{"formula": "Pd14FeNb", "sg": "No. 123", "case": "neutral palladium-site vacancy (site 3 of 5), 32-atom cell", "xc": "HSE06", "remark": "doubtful", "total magnetic moment per cell [μB]": 9.775}
{"formula": "alpha-Ga2O3", "case": "mercury replacing gallium, 1 in 16", "xc": "r2SCAN", "total magnetic moment per cell [μB]": 1, "highest spin moment of any atom [μB]": 0.189}